Compound, Symmetry, Case, Theory, Remark, Result
AlAg2(0 1 0) surface, "P21/m, no. 11", 8.9 Å film, TM, -, mean density of states in a window of roughly ±0.2 eV centred on EF 0.308 states/eV per atom
Hf3Ru2Pd, -, "(101) film, about 12 Å thick ({310} on the underlying cubic axes), with Fe for the outermost Ru", DFT-r2SCAN, -, mean density of states in a window of roughly ±0.2 eV centred on EF 0.642 states/eV per atom; spin polarization near EF 5.39 %; maximum local spin moment 2.803 Bohr magnetons
TaMnRuGa, F-43m, "(110) surface, 4.3 Å film", DFT (LDA), -, mean density of states in a window of roughly ±0.2 eV centred on EF 0.957 states/eV per atom; spin polarization near EF -43.70 %; maximum local spin moment 2.138 Bohr magnetons
Sc2Ni2Si, Immm, "(100) surface, 3.9 Å film", DFT-HSE06, "doubtful: the k-mesh, or the interpolation on it, may be too coarse", mean density of states in a window of roughly ±0.2 eV centred on EF 0.485 states/eV per atom
GaPdY2, "Fm-3m, no. 225", -, DFT-PBEsol, -, mean density of states in a window of roughly ±0.2 eV centred on EF 0.670 states/eV per atom; Fermi-surface average of vF 4.404 10⁵ m/s; G_Hill 25.70 GPa; E_Hill 70.12 GPa; elastic stiffness coefficient c11 105.9 GPa; elastic stiffness coefficient c12 76.26 GPa
Ni3La2Si2(0 0 1) surface, "C2/m, no. 12", 11.9 Å film, HISS+SOC, -, mean density of states in a window of roughly ±0.2 eV centred on EF 0.461 states/eV per atom
ZrPdIn2, Cmcm, "(001) surface, 13.9 Å film", r2SCAN+SOC, -, mean density of states in a window of roughly ±0.2 eV centred on EF 0.552 states/eV per atom
Cu4Au4Ge(0 0 1) surface, "I4/mmm, no. 139", 5.7 Å film, HISS, doubtful, mean density of states in a window of roughly ±0.2 eV centred on EF 0.145 states/eV per atom